DFT results

Crystal, Symmetry, Case, Theory, Remark, E_f [eV]
GeSiSn, P3m1, "neutral V_Si center (next to 3 Si and 1 Sn), relative to the pure elements, supercell of 24 atoms", PET-OMAD-S (machine-learned potential), -, 1.24
Ge3N4, I-43d, "neutral N_i center, Ge-rich limit, 28-atom supercell", PBE+D3(BJ), doubtful: it includes the strain energy of another functional's geometry, 3.89